- wurtzite AlN (space group P63mc), Hf on Al's site next to Si on Al's site, charge +1, spin 1/2, about C1 symmetry: r²SCAN on HSE06 geometries (remark: sensitive to the k-mesh) total spin population on the Al atoms 0.22 electrons, total spin population on the Hf atoms 0.47 electrons, total spin population on the N atoms 0.29 electrons, total spin population on the Si atoms 0.02 electrons
- polar orthorhombic (Pca21) HfO2 with Y on 6.25% of the cation sites and compensating vacancies on 1.56% of the O sites, (001) film at 0% biaxial strain, one quasi-random Hf30Y2O63 cell, uniform polarization reversal through the tetragonal structure: r²SCAN (remark: the same calculation in r2SCAN+rVV10 missed its lab check; the tetragonal structure is no minimum here, so the path may pass by others; real films switch at far lower fields) intrinsic coercive field for forward switching, from the steepest slope of the energy path 14.5 MV/cm, E_c,int from the path's maximum slope, backward direction 12.6 MV/cm
- α-quartz SiO2(0001) with 9.7 F per nm², after adsorption of 0.7 HF per nm², 1.44 nm² cell: RPBE//r²SCAN+rVV10 (remark: a rebuilt layer, which a real surface needn't reach) change in the vacuum level from the unmodified surface, with potentials aligned deep in the slab -0.04 eV
- clean (0001) face of α-phase Al2O3, band of the rock of CH3 bonded to Si (the higher in wavenumber of 2 such; 2 modes per cell) at the reacting site after the step SiMe2(NMe2)2 → SiMe2(NMe2)* + NMe2*, 1.4 nm² cell: PBEsol (remark: not checked against measurements; other bonds also changed, which the equation doesn't show; the product may have lower forms) absolute IR intensity A per cell (E-field perpendicular to the surface) 77 km/mol